formula	symmetry	case	theory	Debye temperature from elastic constants [K]
Rb<sub>2</sub>PdF<sub>3</sub>Cl	Amm2, no. 38	-	r2SCAN	195.1
B2 PuTe	-	-	PBEsol	205.9
TiAlCu<sub>3</sub>	R-3m, no. 166	R-3m ordering, 57% unlike pairs	SevenNet-0 (machine-learned potential)	248.4
B<sub>2</sub>Al<sub>3</sub>As<sub>4</sub>Sb	Imm2, no. 44	-	PBEsol	397.7